First-principles data

rev-vdW-DF2 gives SiH2OC(CH3)(CHC(CH3)(O))* → acac* + SiH2* on Co/Si-terminated CoSi2(110) (acac: acetylacetonate) an O-Si bond length in the transition state (breaking bond) of 2.55 angstrom, a rigid-slab imaginary frequency at the first-order saddle point, given as a positive number of 130 1/cm, a q_ads(TS), net Bader charge of -1.79 e and a ZPE correction to the forward barrier of -0.04 eV.
r2SCAN + T-matrix predicts that a boron interstitial (B_i) in c-Si (defect charge of +1) (remark: not checked against measurements) has a minimum resonant phonon-scattering frequency, sharp or broad, from the phase shifts δ(ω) of 6.1 THz.
G0W0@ωB97X-D3(BJ)//ωB97X-D3(BJ) predicts that gaseous ZrMeF2 (name: difluoro(methyl)zirconium) (remark: not checked against measurements) has a binding energy of occupied level 13 counted down from the HOMO, degenerate levels counted once of 38.4 eV and a binding energy of occupied level 14 counted down from the HOMO, degenerate levels counted once of 39.4 eV.
PBEsol on rescaled r2SCAN geometries predicts that Br migration by the interstitial mechanism in TiSi2 [Cmcm] (at rest Br takes a site of Si and pushes that atom out) (remark: not checked against measurements; the lowest interstitial has a host atom off its site, which may take a high barrier to reach; the small cell strains the saddle, raising its energy; one hop wasn't confirmed by a DFT saddle, so a barrier may be higher; a lower path may have been missed; reaching this path from the most stable site may cost more) has a classical (010) in-plane migration barrier (no ZPE) of 1.41 eV and a diffusion barrier in the (010) plane with r2SCAN zero-point correction of 1.41 eV.
PBE0-D3(BJ)/SMD//B3LYP-D4 with 12 explicit outer waters gives the aqueous equilibrium [SiO2(OH)2]²⁻ + C9H7NO ⇌ [SiO2(C9H6NO)(OH)]²⁻ + H2O (ligand, in any protonation state: 8-hydroxyquinolinate) (remark: not checked against measurements, and ωB97M-V/SMD's mean absolute error on binding constants is 2.5 log units) a log10(Keq) at T = 25 °C of 1.2.
HSE06 on r2SCAN geometries gives a Ga atom (bonded to 4 O; 3.96 Å from the defect) at an O vacancy (charge 0; the missing O was bonded to 3 Ga; nearest metals Ga at 1.5 Å, Ga at 2.0 Å, Ga at 2.1 Å, In at 3.5 Å and Ga at 3.7 Å) in a-InGaO (In:Ga = 1:5) (remark: such values missed their lab check; a learned potential made the glass) a ⁷¹Ga quadrupole coupling constant (C_Q) of 16.1 MHz.
r2SCAN molecular dynamics gives one impact of a neutral 15 eV Ar atom on adsorbate-free MgO(100) (incident along the normal, aimed at a point 0.1 Å from the highest Mg atom, on a line that passes 0.10 Å from Mg at the top and 0.09 Å from O 2.1 Å below the top, slab at 0 K, depths below the host's highest atom, negative above it) (remark: the total energy wasn't well conserved; one trajectory, not a mean) a ΔE_pot(t = 1.3 fs) of -0.03 eV, a ΔE_pot(t = 8.9 fs) of -0.05 eV, a ΔE_pot(t = 16.5 fs) of -0.01 eV, a ΔE_pot(t = 24.2 fs) of 0.83 eV, a ΔE_pot(t = 34.6 fs) of 7.39 eV and a ΔE_pot(t = 75.4 fs) of 9.27 eV.
HSE06 gives Al on Si's site next to C on Si's site in beta-Si3N4 [P63/m] (in its lowest form at each charge) (remark: the supercell may bias an open shell's anisotropy; not checked against measurements) a minimum principal component of the elastic dipole tensor for q = 0 (positive = expansive) of -12.1 eV, a second-largest principal component of the elastic dipole tensor for charge state 0 (positive if the defect expands the lattice) of -2.8 eV and a maximum eigenvalue of the elastic dipole tensor Pij for q = 0 (positive = expansive) of 12.5 eV.
optB86b-vdW predicts that a 6-layer stack of BN in Ab Ca Ab Bc Ab Bc stacking (sites lettered from the bottom, anions in capitals) (remark: not checked against measurements; this method probably binds layers somewhat too strongly) has an interlayer binding energy per interface of 25.67 meV/Å^2.
r2SCAN predicts that an O atom (bonded to 3 In and 1 Ga; 3.32 Å from the defect) at an O vacancy (charge +2; the missing O was bonded to 1 In, 1 Ga and 1 Zn; nearest metals Zn at 1.9 Å, In at 2.2 Å, Zn at 2.5 Å, Ga at 3.1 Å and Zn at 3.4 Å) in amorphous InGaZnO4 generated with a cooling rate of 270 K/ps (remark: not checked against measurements; a learned potential made the glass; includes a lasting rearrangement of the glass; without the cell's charged background, about 0.2 eV higher per unit of positive charge; with the core hole its sign may differ) has an initial-state oxygen 1s core-electron binding energy minus its mean value in the film without defects of -0.05 eV and a defect-induced initial-state shift in the O 1s binding energy of the same atom of 0.25 eV.
ωB97M-V/C-PCM//B3LYP-D4 predicts that the aqueous cleavage of the B-O bond of B(OH)F-OSi(OH)3 (a cluster model of borosilicate glass) by H2F3⁻ (3 further explicit waters, etchant at 1 mol/L, associative path) (remark: this method missed its lab check; rough, as its top isn't a saddle) has a maximum Gibbs energy rise from the reactants or any on- or off-path minimum to a later transition state at 25 °C of 40.8 kJ/mol and a log10 of the Eyring rate constant per bond (s⁻¹) at 25 °C and 1 M etchant of 5.6.
r2SCAN ΔSCF on r2SCAN+rVV10 geometries gives a C atom (in C8H20N2Ti; bonded to 2 H, N and C; one of 4 alike) of the adsorbed product of the step O-H* + O-Ti(NEt2)3* → (O)2Ti(NEt2)2* + HNEt2 (earlier: Ti(NEt2)4 binds at O-H and loses NEt2 as HNEt2) on anatase TiO2(001) hydroxylated to 4.7 terminal OH groups/nm² (coverage 0.78 × 10¹⁴ cm⁻²) (remark: not checked against measurements; the real surface's full reconstruction is left out; the product may have lower forms) a core-level C 1s binding-energy shift (relative to C bonded to 2 H, N and C in gaseous Ti(NEt2)4) of 0.33 eV, an initial-state part of the C 1s shift (relative to C bonded to 2 H, N and C in gaseous Ti(NEt2)4) of 1.18 eV and a final-state (screening) part of the C 1s shift (relative to C bonded to 2 H, N and C in gaseous Ti(NEt2)4) of -0.85 eV.
LAK on r2SCAN geometries gives bulk GaSb (F-43m) in which Se substitutes for 6.25% of the Sb (N_Se = 1.1×10²¹ cm⁻³) (periodic dopant array, charge state q = 0, cell fixed to the undoped r2SCAN+rVV10 lattice, no SOC) (remark: not checked against measurements) a conduction valley offset ΔEL from the band edge (undoped host) of 0.132 eV, a shift of the L-point conduction band valley relative to EC after doping of 0.244 eV, an energy above the CBM of the electron valley 0.81 of the way from the zone center to X, without doping of 0.467 eV and an energy shift upon doping of the conduction valley at 0.81 of the Γ–X distance, measured from the band edge of 0.276 eV.
r2SCAN on HSE06 geometries gives a tin substitutional on gallium adjacent to the gallium vacancy (Sn_Ga–V_Ga) in zinc-blende GaAs [#216] (charge -1, spin 1/2, about C1 symmetry, nucleus: As with 3 Ga at 2.45 to 2.46 Å, with the most spin) (remark: probably depends on the cell's size; sensitive to the k-mesh; the isotropic part lacks core polarization; in a test radical the isotropic part was over 25% off the all-electron value) a ⁷⁵As isotropic hfcc of 342 MHz and a b(⁷⁵As) (anisotropic hf term, A∥ = a + 2b) of 133 MHz.
r2SCAN predicts that a Zn atom (bonded to 4 O; 3.32 Å from the defect) at an O vacancy with one H 3.7 Å away (charge -1; as H on metal; the missing O was bonded to 2 Ga and 1 Zn; the metals nearest to the vacant site are Zn at 1.4 Å, In at 1.9 Å, Zn at 2.3 Å, Ga at 3.0 Å and Zn at 3.3 Å) in a-InGaZnO (In:Ga:Zn = 1:1:2) (remark: not checked against measurements; a learned potential made the glass; metals trap two of the electrons, and in HSE06 such forms are almost never as stable as charge +1; without the cell's charged background, about 0.2 eV higher per unit of positive charge; with the core hole its sign may differ) has an initial-state zinc 1s core-electron binding energy minus its mean value in the film without defects of -0.12 eV and a defect-induced initial-state shift in the Zn 1s binding energy of the same atom of -0.03 eV.
r2SCAN predicts that a beryllium substitutional on indium adjacent to the phosphorus vacancy (Be_In–V_P) in zinc-blende InP [#216] (charge 0, Cs symmetry, atom: the defect's Be, with 3 P as neighbours) has a largest eigenvalue of the on-site force-constant matrix (all other atoms held fixed) of 8.81 eV/Å², a second-largest eigenvalue of the single-atom Hessian (all other atoms frozen) of 8.74 eV/Å² and a lowest eigenvalue of the single-atom Hessian (all other atoms frozen) of 3.34 eV/Å².
PBE0-D3(BJ)/SMD//B3LYP-D4 gives the breaking of the Si-Ge bond in a cluster model of SiGe, SiH2(GeH3)-GeH3, on reaction with OH⁻ in the aqueous phase (with 6 extra explicit water molecules and 1 M etchant, via an associative route) (remark: this method missed its lab check; ωB97M-V's barriers for Ge and SiGe are far above those from measured etch rates) a Gibbs energy of activation at 25 °C taken as the largest increase from the reactants or any preceding minimum of 57.2 kJ/mol and a log10 of the Eyring rate constant per bond (s⁻¹) at 25 °C and 1 M etchant of 2.8.
HSE06 on r2SCAN geometries predicts that a Ga atom (bonded to 4 O; 3.52 Å from the defect) at an O vacancy (charge +2; the missing O was bonded to 3 Ga and 1 Zn; nearest metals Zn at 2.3 Å, Ga at 2.4 Å, Ga at 2.5 Å, Ga at 2.6 Å and Ga at 3.2 Å) in a-GaZnO (Ga:Zn = 5:1) (remark: such values missed their lab check; a learned potential made the glass; includes a lasting rearrangement of the glass) has a ⁷¹Ga quadrupole coupling constant (C_Q) of -15.6 MHz.
TASK predicts that V_O near the a-SiO2/β-Ga2O3(-201) interface (distance to interface 1 = 3.0 Å, in a-SiO2, Si coordination number 2) (remark: one site in one model; a metastable level in HSE06; not converged with the cell's size; the same calculation in HSE06 missed its lab check) has a defect transition energy (+2/+1) measured upward from the top of the β-Ga2O3 valence band of 3.73 eV.
r2SCAN+rVV10 gives the reaction Si-C + CH3OH → Si-OCH3 + H-C of one molecule with one Si-C bond in amorphous SiBCN with 8% H (modelled as Si28B24N54C8H10) (lowest found in a search over such bonds) (remark: this method missed its lab check on reaction energies; the glass is a bond-switching model; this glass's gap and easiest reactions may be those of defects; the attacked bond doesn't fully break) a ΔEr with respect to the isolated gas molecule and the empty glass host (exothermic if < 0) of -3.07 eV.
PBEsol ΔSCF on HSE06 geometries gives a Si atom (bonded to 4 C at 1.87 to 1.93 Å; 3.0 Å from the defect's centre; 3.8 Å into the 4H-SiC from the interface) at a Si vacancy (charge +1; spin moment 1 μB; 2.2 Å into the 4H-SiC from the interface) in a stack of SiO2/4H-SiC(11-20) interface (remark: atoms' shifts narrowly missed their lab check; one small model of the interface; includes a wider rearrangement of the stack; atoms move off their sites; the frozen core made Si's shifts 12% too large in test molecules) a Si 2p core-level shift in the initial-state approximation, relative to the average for atoms inside the 4H-SiC in the absence of the defect of 0.46 eV and a Si 2p binding energy shift due to final-state effects, relative to the average inside the 4H-SiC with the defect absent of -0.03 eV.
PBE0-D3(BJ)/SMD//B3LYP-D4 predicts that the aqueous cleavage of the Si-O bond of Si(OH)3-OC(O)CH3 (a cluster model of deposited SiO2) by H3PO4 (3 further explicit waters, etchant at 1 mol/L, associative path) (remark: this method missed its lab check) has a Gibbs energy of activation at 25 °C taken as the largest increase from the reactants or any preceding minimum of 33.6 kJ/mol and a log10 of the Eyring rate constant per bond (s⁻¹) at 25 °C and 1 M etchant of 6.9.
optB88-vdW on rev-vdW-DF2 geometries predicts that an ordered monolayer of the sulfonic acid C4H10O3S (R-SO3H → RSO3* + H*, R = butyl, H* on a surface anion) on bare tetragonal SrTiO3(001), SrO-ended (2.2 molecules per nm², 2 per cell) (remark: not checked against measurements) has a reaction energy per molecule relative to the uncoated surface and gas-phase molecules (negative = favorable) of -3.49 eV.
HSE06 predicts that a zirconium substitutional on hafnium adjacent to a copper interstitial (Zr_Hf–Cu_i) in m-HfO2 (charge +2, spin 1/2, about C1 symmetry, nucleus: Hf with 7 O at 2.04 to 2.23 Å and 1 Cu at 2.55 Å, 2.55 Å from the atom with the most spin, the lower in isotropic coupling's size of 2 such) has a Voronoi spin population of the atom of -0.005 electrons and an integrated d spin density inside the atomic PAW sphere of -0.004 electrons.